Simulation summary

gaseous APTES⁺, doublet, cation of: (3-aminopropyl)triethoxysilane | ωB97X-D3(BJ) | q_Hirshfeld(NH2 group) 0.42 e | Hirshfeld q_min(CH2) -0.05 e | highest sum of Hirshfeld atomic charges within one CH2 group 0.20 e | charge on the Si atom from Hirshfeld population analysis (HPA) 0.50 e | minimum Hirshfeld atomic charge q(O) -0.26 e | maximum Hirshfeld atomic charge q_max(O) -0.24 e